Computed values

Task: estimate the PBE+D3(BJ) result for AlPS2Te2 [No. 5] (ε_biax = +3% in the (001) plane).
Answer: E_strain 1.695 meV/atom and mean in-plane normal stress in the tension-positive convention 0.285 GPa

Task: estimate the r²SCAN result for LiScS2 [R-3m] (-1% biaxial strain in the (0001) plane).
Answer: E_strain 1.834 meV/atom and mean in-plane normal stress in the tension-positive convention -1.671 GPa

Q: What does rigid-ion Morse (force field) give for θ-Al2O3 (shear strain of +1.5% between the [010] and [100] directions)?
A: The E_strain is 0.775 meV/atom and the shear stress is 1.853 GPa.

Q: What does vdW-DF-C09 give for SrAuAs [P63/mmc] (+3% biaxial strain in the (10-10) plane)?
A: The E_strain is 14.57 meV/atom and the mean in-plane normal stress in the tension-positive convention is 3.021 GPa.

Q: What does PET-OMat-S (machine-learned potential) give for Co3NiGeSi3 [R3] (+1.5% shear strain between [11-20] and [1-100])?
A: The E_strain is 0.772 meV/atom and the shear stress is 1.442 GPa.

Task: estimate the PBEsol result for BiSb [No. 160] (+1.5% uniaxial deformation along [0001]).
Answer: E_strain 0.767 meV/atom and stress along the uniaxial loading direction (positive for tension) 0.456 GPa

Q: What does PET-OMat-S+D3(BJ) (machine-learned potential) give for Hf3SSe5 [R3] (+1% biaxial strain in the (0001) plane)?
A: The E_strain is 2.083 meV/atom and the mean in-plane normal stress in the tension-positive convention is 1.377 GPa.

Q: What does PBEsol give for BaSrZr2O6 [No. 38] (shear strain of +3.38% between the [100] and [010] directions)?
A: The E_strain is 4.002 meV/atom and the shear stress is 2.629 GPa.

Task: estimate the MEAM (force field) result for NiPt [No. 3] (+1.6% uniaxial deformation along [001]).
Answer: E_strain 2.198 meV/atom and stress along the uniaxial loading direction (positive for tension) 3.338 GPa

Task: estimate the PET-MAD-S 1.6 (machine-learned potential) result for NbBi [No. 109] (ε_biax = -0.8% in the (001) plane).
Answer: E_strain 2.160 meV/atom and mean in-plane normal stress in the tension-positive convention -1.879 GPa

Q: What does PBE+D4 give for zinc-blende AlN (-0.75% uniaxial deformation along [111])?
A: The E_strain is 0.811 meV/atom and the stress along the uniaxial loading direction (positive for tension) is -3.205 GPa.

Task: estimate the GFN1-xTB (tight binding) result for GeSi2N4 [No. 9] (ε_biax = -1.5% in the (001) plane).
Answer: E_strain 5.439 meV/atom and mean in-plane normal stress in the tension-positive convention -5.436 GPa

Q: What does rigid-ion Morse (force field) give for BaSr2Sn3O9 [No. 123] (ε_biax = +3% in the (001) plane)?
A: The E_strain is 21.63 meV/atom and the mean in-plane normal stress in the tension-positive convention is 7.947 GPa.

Q: What does PBEsol give for HfSi5N8 [No. 82] (+0.8% uniaxial deformation along [001])?
A: The E_strain is 0.257 meV/atom and the stress along the uniaxial loading direction (positive for tension) is 1.063 GPa.

Q: What does SevenNet-l3i5 (machine-learned potential) give for ilmenite-type MnSnO3 [R-3] (+2.25% shear strain between [11-20] and [0001]) (remark: not the ground state)?
A: The E_strain is 0.706 meV/atom and the shear stress is 0.805 GPa.

Q: What does PBE give for TaNbP2 [No. 44] (ε_biax = +2% in the (100) plane)?
A: The E_strain is 12.34 meV/atom and the mean in-plane normal stress in the tension-positive convention is 5.991 GPa.

Q: What does SevenNet-0 (machine-learned potential) give for a sheet of Hf3S4Se2 (in-plane uniaxial ε = +1%, ⊥ shortest lattice translation)?
A: The E_strain is 0.685 meV/atom and the uniaxial stress (tension positive) is 0.560 N/m.

Q: What does SevenNet-0 (machine-learned potential) give for cubic perovskite CsCaF3 [No. 221] (shear strain of +1.12% between the [110] and [001] directions)?
A: The E_strain is 0.174 meV/atom and the shear stress is 0.259 GPa.

Q: What does PET-OMat-S (machine-learned potential) give for Li4AuCuSb2 [No. 160] (ε_biax = +3% in the (0001) plane)?
A: The E_strain is 11.24 meV/atom and the mean in-plane normal stress in the tension-positive convention is 3.303 GPa.

Task: estimate the PET-OMAD-S+D3(BJ) (machine-learned potential) result for NaBiSSe [I41md] (-0.5% biaxial strain in the (110) plane).
Answer: E_strain 0.310 meV/atom and mean in-plane normal stress in the tension-positive convention -0.435 GPa

Q: What does EAM (force field) give for TaW [Cmme] (+1% biaxial strain in the (100) plane, other dimensions held)?
A: The E_strain is 5.704 meV/atom and the mean in-plane normal stress in the tension-positive convention is 5.312 GPa.

Q: What does LDA give for HfSiO4 [I-4m2] (-0.75% biaxial strain in the (001) plane)?
A: The E_strain is 1.384 meV/atom and the mean in-plane normal stress in the tension-positive convention is -2.674 GPa.

Q: What does PBE give for BaHgO2 [R-3m] (+2.4% uniaxial strain along [1-100], other dimensions held)?
A: The E_strain is 2.227 meV/atom and the stress along the uniaxial loading direction (positive for tension) is 1.358 GPa.

Task: estimate the PET-OMAD-S (machine-learned potential) result for matlockite (PbFCl) (-4.5% uniaxial deformation along [001]).
Answer: E_strain 5.096 meV/atom and stress along the uniaxial loading direction (positive for tension) -1.735 GPa

Q: What does PET-MAD-S 1.6 (machine-learned potential) give for Mg2ZnO3 [No. 164] ((11-20) biaxial strain, ε∥ = +1%, ε⊥ = 0)?
A: The E_strain is 2.403 meV/atom and the mean in-plane normal stress in the tension-positive convention is 3.938 GPa.

Task: estimate the PBE result for alpha-Si3N4 [P31c] (+2.4% biaxial strain in the (10-10) plane).
Answer: E_strain 16.66 meV/atom and mean in-plane normal stress in the tension-positive convention 10.28 GPa

Q: What does PET-OMat-S (machine-learned potential) give for GaAl6Sb7 [No. 119] ((001) biaxial strain, ε∥ = +1%, ε⊥ = 0)?
A: The E_strain is 2.035 meV/atom and the mean in-plane normal stress in the tension-positive convention is 1.048 GPa.

Q: What does PBE give for In3Al3As2Sb4 [No. 8] (uniaxial strain ∥ [001]: +2.25%, transverse dimensions constant)?
A: The E_strain is 3.939 meV/atom and the stress along the uniaxial loading direction (positive for tension) is 1.791 GPa.

Q: What does revPBE+D3 give for GeSiO4 [C2221] (+3% biaxial strain in the (001) plane, other dimensions held)?
A: The E_strain is 5.812 meV/atom and the mean in-plane normal stress in the tension-positive convention is 2.209 GPa.

Q: What does SevenNet-0 (machine-learned potential) give for NbRuCoAl [No. 99] (+2% uniaxial deformation along [001]) (remark: doubtful: it relaxed to a cell whose proportions differ from the given one's by over 8%)?
A: The E_strain is 1.237 meV/atom and the stress along the uniaxial loading direction (positive for tension) is 1.461 GPa.

Q: What does r2SCAN+D3(BJ) give for MgZnCl4 [P-4m2] (+2% uniaxial strain along [110], other dimensions held)?
A: The E_strain is 0.646 meV/atom and the stress along the uniaxial loading direction (positive for tension) is 0.696 GPa.

Q: What does PBEsol+D3 give for MgZnO2 [No. 166] (+2% uniaxial deformation along [0001])?
A: The E_strain is 3.383 meV/atom and the stress along the uniaxial loading direction (positive for tension) is 5.721 GPa.